Calculated properties

We ran LAK on Ga1 Li1 Mg4 P4 (space group C2/m) and found that its enthalpy of formation is -0.7 eV atom⁻¹.
We ran DFT-PBEsol on Al1 Be2 Ru1 (space group Fm-3m) and found that its calculated density is 5.65 g/cc and its total DOS at the Fermi energy is 0.41 per eV per atom.
When Ag1 F4 Na1 (space group I4/mcm) is calculated with DFT-HSE06, the net magnetic moment μ is 0.0 Bohr magnetons per atom.
We ran r2SCAN+rVV10 on Be2 K1 Sb2 (space group I4/mmm) and found that its calculated density is 4.26 g/cc, its formation energy with respect to competing phases is 38 meV atom⁻¹, its atomisation energy per atom is 3.05 eV atom⁻¹ and its total DOS at the Fermi energy is 0.16 per eV per atom.
We ran DFT-PBE on HfIrAs (space group P63mc) and found that its average volume per atom is 18 Å³/atom.
We ran r2SCAN+rVV10 on Br2 In2 S4 Zr1 (space group C2/m) and found that its average volume per atom is 25 Å³/atom.
When Na1 P1 Sn1 (space group P6₃mc) is calculated with r2SCAN+rVV10, the static relative permittivity is 14.
We ran r2SCAN+rVV10, for the best-conducting or the mean polarisation on Au1 Si1 Th1 (space group P-6m2) and found that its interband onset energy (interband ε₂ = 1, best-conducting or average polarisation) is 0.55 eV and its energy of the first plasmon for the polarisation of highest conductivity or averaged over polarisations is 15.10 eV.
We ran DFT-HSE06 on KSnBiAs2 (space group P3m1) and found that its calculated bandgap is 0.5 eV.
When BaGaHfN3 (space group Cmcm) is calculated with DFT-r2SCAN, the enthalpy of formation is -1.1 eV atom⁻¹.
When ordered Sr₀.₅Ca₀.₅PdH₂ (space group P4/mmm) (species: H2) is calculated with DFT-r2SCAN, the average energy required to remove all H₂ is 1.21 eV per molecule and the theoretical gravimetric H₂ release capacity is 1.17 %.
We ran PBEsol, with HSE06's band energies on Li2 Na1 Sb1 (space group Fm-3m) (carriers: electrons) and found that its electron mobility μe along the most favorable axis, from full electron–phonon matrix elements is 210 cm² V⁻¹ s⁻¹, its electron mobility weighted by the density-of-states effective mass to the power 3/2 is 95 cm² V⁻¹ s⁻¹, its momentum relaxation time τm of electrons is 33 fs, its magnitude of the Seebeck coefficient at an electron concentration of 10¹⁸ cm⁻³ in that model is 390 uV/K, its acoustic phonon contribution to electron resistivity (to the nearest 5%) is 0.0 % and its m*_DOS (electrons, HSE06 bands) is 0.59 m_e.
When Cs1 Cu1 Se4 Sm2 (space group Cmcm) is calculated with DFT-HSE06 (remark: 4f levels left out), the calculated bandgap is 1.7 eV.
When MnAlSi (space group Fdd2) is calculated with r2SCAN+rVV10, the average volume per atom is 12 Å³/atom.
We ran DFT-r2SCAN on Li3MgPd2Ge2 (space group I-42d) and found that its calculated density is 5.84 g/cc, its formation energy with respect to competing phases is 2 meV atom⁻¹, its atomisation energy per atom is 3.34 eV atom⁻¹ and its total DOS at the Fermi energy is 0.32 per eV per atom.
When Cl6 Mg1 Zr1 (space group Fm-3m) is calculated with DFT-r2SCAN, the net magnetic moment μ is 0.0 Bohr magnetons per atom.
We ran r2SCAN+rVV10 on ordered Cd₀.₅Zn₀.₅Te (space group P-4m2) and found that its calculated density is 5.76 g/cc, its formation energy with respect to competing phases is 12 meV atom⁻¹ and its atomisation energy per atom is 2.52 eV atom⁻¹.
When In5 Ir1 Yb1 (space group P4/mmm) is calculated with PBEsol with the coupling to phonons, the Sommerfeld coefficient is 8.25 mJ/(mol K²).
When Cu2 Li2 Na2 Se3 (space group Immm) (temperature: 300) is calculated with PET-MAD, anharmonic (SCPH), static frequency at 300 K, on a structure that the potential relaxed and DFT didn't, the static SCPH frequency of the lowest zone-center optical mode at 300 K using an MLIP is 54 cm⁻¹.
When Ba1 Ge2 Hg1 Se6 (space group C2) is calculated with DFT-PBE, the calculated minimum direct band gap is 1.19 eV.
We ran DFT-HSE06 on Li10N3Br (space group P-6m2) and found that its enthalpy of formation is -0.6 eV atom⁻¹.
When Bi2 Br1 Lu1 O4 (space group P4/mmm) is calculated with DFT-HSE06, the calculated minimum direct band gap is 2.78 eV.
We ran DFT-PBEsol on Ag3 O2 (space group Immm) and found that its calculated bandgap is 0.0 eV.
We ran r2SCAN, from the optical spectrum on H1 N1 Sc2 (space group R-3m) and found that its Drude plasma frequency is 3.67 eV.